DFT-PBEsol gives Y3AsS2 (No. 164) (wavelength: 633, thickness: 200) a b* (yellowness/blueness) of -6, a C* value in CIELAB colour space of 6, an integrated solar absorptance A_sol of an optically flat surface of 46 %, a light transmittance τv of a layer of thickness 200 nm under daylight illumination of 1 %, a width of the photon-energy range with indefinite permittivity of 0.00 eV and a ΔR between polarizations at 633 nm of 5 points. GW (G0W0@r²SCAN) predicts that NaBeP (No. 194) has a computed Eg of 2.65 eV. DFT-r2SCAN predicts that MgGa2Ge2O8 (No. 14) has a volume per atom of 12.7 Å³/atom. r²SCAN+rVV10 gives CsSiPTe (No. 14) a computed Eg of 0.12 eV. DFT-r2SCAN predicts that Ta3Ga (No. 223) has a crystallographic density Dx of 14.80 g/cc, an E_compound − E_competing phases of 106 meV per atom, a cohesive energy of 6.80 eV atom⁻¹ and a N(EF) of 1.41 per eV per atom. DFT-r2SCAN predicts that Mg3Al3C3N (No. 156) has a computed direct band gap of 3.15 eV. DFT-r2SCAN predicts that Mg2Pd (No. 139) has a crystallographic density Dx of 4.83 g/cc, an E_compound − E_competing phases of 14 meV per atom, a cohesive energy of 3.02 eV atom⁻¹ and a N(EF) of 0.33 per eV per atom. DFT-r2SCAN gives Hg2Sb3Br (C2/c) a high-frequency dielectric constant of 13.03. r²SCAN, from the optical spectrum gives MgZn2-type ZrTc2 a plasma frequency ωp of the free electrons of 3.89 eV. r²SCAN+rVV10 predicts that Ag2MgI4 (No. 121) (remark: without LO-TO splitting) has an ω_max(Γ) of 259 1/cm. DFT-r2SCAN predicts that NaPd3N (No. 221) has a formation energy from the elements of 0.03 eV atom⁻¹. DFT-r2SCAN gives NaOH (R3m) (remark: without LO-TO splitting) an ω_max(Γ) of 3734 1/cm. r²SCAN+rVV10, averaged at 300 K gives YP8I3 (No. 2) an avg. mh* of 0.22 m₀. r²SCAN+rVV10 gives PNO5 (No. 62) a formation energy from the elements of -1.12 eV atom⁻¹. DFT-r2SCAN gives delafossite AgScO2 (No. 166) an electronic dielectric permittivity εel (r2SCAN meta-GGA) of 5.40. DFT-r2SCAN gives BaIn2Ga2 (No. 139) an intrinsic resistivity at 300 K of 20.3 μΩ cm. DFT-r2SCAN gives TlSr2SbO6 (No. 148) a highest hole effective mass in any crystal direction of 2.44 m₀, a splitting between the top two valence bands at the VBM of 0.13 eV, a closest approach in energy of the next band to the lowest conduction band in the vicinity of the CBM of 4.27 eV, a smallest energy separation to the next band among states near the valence band maximum of 0.00 eV, an energy of the lowest opposite-spin conduction state above the conduction band minimum of 0.00 eV and an energy separation between the VBM and the opposite-spin valence band edge of 0.00 eV. DFT-r2SCAN gives KSnAs (No. 186) a crystallographic density Dx of 4.07 g/cc, an E_compound − E_competing phases of -38 meV per atom and a cohesive energy of 2.83 eV atom⁻¹. isotropic Eliashberg theory in PBEsol gives In2Pb4Sn (No. 166) an isotropic Migdal–Eliashberg critical temperature of 5.4 K. the Bethe-Salpeter equation (on r²SCAN's bands) gives Cs2S3O6 (No. 15) (gap: G0W0) a S1 exciton binding energy (BSE) of 2.710 eV, an energy separation from S1 to the first bright excitonic state of 1606 meV, an energy difference ΔE between the first non-dark singlet state and the lowest singlet state of 805 meV, a first bright exciton's total oscillator strength of 0.11 per nm³, a first bright exciton's oscillator strength in its most strongly absorbed polarisation of 0.3 per nm³ and an exciton singlet–triplet splitting of 575.5 meV. DFT-PBEsol gives Sr2In5Al (P4/mmm) a formation energy from the elements of -0.28 eV atom⁻¹. DD-r²SCANH with spin-orbit coupling gives K2NaSbSe4 (No. 121) a DD-r2SCANH minimum direct gap minus fundamental gap of 0.00 eV. DFT-HSE06 gives AgBe3AlS5 (No. 157) a computed direct band gap of 3.36 eV. r²SCAN with spin-orbit coupling gives AlGeTe3 (No. 148) a r2SCAN spin splitting at the valence band maximum of 0.000 meV, a Rashba spin-orbit coupling strength at the top of the valence band in r2SCAN of 0.00 eV Å, a spin splitting at the bottom of the conduction band with the r2SCAN meta-GGA of 0.000 meV, a r²SCAN conduction-band-edge Rashba constant of 0.00 eV Å and a valley splitting energy at the top of the valence band with the r2SCAN meta-GGA of 0.000 meV. PBEsol, from the optical spectrum gives MgN6 (magnesium azide) (No. 176) (wavelength: 800, thickness: 10) a plasma frequency ωp of the free electrons of 2.19 eV. DFT-PBE gives CuBe (Pm-3m) (wavelength: 800, thickness: 10) a b* (yellowness/blueness) of 21, a C* value in CIELAB colour space of 23, an integrated solar absorptance A_sol of an optically flat surface of 12 %, a T_vis (10 nm film) of 64 % and a width of the photon-energy range with indefinite permittivity of 0.00 eV. DFT-r2SCAN predicts that Li2PdSb (F-43m) has a 300 K resistivity of 8-nm-wide square nanowires calculated with the r²SCAN functional of 26.5 μΩ cm. a calculation of effective masses (r²SCAN on HSE06's structure, without spin-orbit coupling) gives CuMg4AsS3 (No. 156) a minimum eigenvalue of the hole effective-mass tensor of 0.22 m₀, a splitting between the top two valence bands at the VBM of 0.00 eV, a closest approach in energy of the next band to the lowest conduction band in the vicinity of the CBM of 0.71 eV, a smallest energy separation to the next band among states near the valence band maximum of 0.00 eV, an energy of the lowest opposite-spin conduction state above the conduction band minimum of 0.00 eV and an energy separation between the VBM and the opposite-spin valence band edge of 0.00 eV. Boltzmann equation in PET-MAD (on a structure that the potential relaxed and DFT didn't) predicts that LiCaN (Pnma) (temperature: 300) has a mean lattice thermal conductivity κL at 300 K (BTE, machine learning potential) of 8.70 W m-1 K-1, a κL along the highest-κL direction (BTE, MLIP, 300 K) of 11.70 W m-1 K-1, a κL along the lowest-κ direction at 300 K (MLIP, BTE) of 6.60 W m-1 K-1, a lattice thermal conductivity anisotropy ratio κ_max/κ_min at 300 K (BTE, machine-learned potential) of 1.77, an orientation-averaged phonon thermal conductivity at 300 K excluding phonon-isotope scattering (BTE with MLIP force constants) of 8.80 W m-1 K-1 and a MLIP-predicted mean relative line width of the phonon modes at 300 K from the Peierls-Boltzmann equation of 2.1 %. r²SCAN+rVV10 gives CaZn2P2 (No. 164) a formation energy from the elements of -0.84 eV atom⁻¹. r²SCAN+rVV10 gives CaSnF6 (No. 148) a magnetic moment per atom of 0.00 Bohr magnetons per atom. DFT-HSE06 predicts that CaTiN2 (No. 129) has a formation energy from the elements of -1.50 eV atom⁻¹.